Calculated properties

According to DD-r2SCAN, S on O's site next to Zr on Si's site in α-quartz SiO2 (space group P3221) (in its lowest form at each charge) (remark: depends on the cell's size; not checked against measurements) has a pressure dependence of the (+2/+1) level above E_V, d(E_T − E_V)/dP of 69 meV/GPa and a shift per unit pressure of the (+2/+1) trap depth measured from the conduction band edge, E_C − E_T of 60 meV/GPa.